oxygen interstitial close to the amorphous Al2O3/amorphous In3GaZn2O8 interface (2.5 Å into the amorphous In3GaZn2O8 from interface 2, bonded to 1 Ga + 2 In + 1 Zn at charge +1, bonded to 3 In + 1 Zn at charge -2) was studied in HSE06 hybrid DFT (remark: one site in one model; a metastable level; the glass itself may hold the carrier; not converged with the cell's size; this method missed its lab check), where its thermodynamic charge-state transition energy (-1/-2) measured from the valence band top of amorphous In3GaZn2O8 equals 1.33 eV, its thermodynamic transition level (-1/-2), energy below the conduction band minimum of amorphous In3GaZn2O8 equals 0.94 eV, its thermodynamic charge-state transition energy (-1/-2) measured from the valence band top of amorphous Al2O3 equals 1.82 eV and its thermodynamic transition level (-1/-2), energy below the conduction band minimum of amorphous Al2O3 equals 3.62 eV.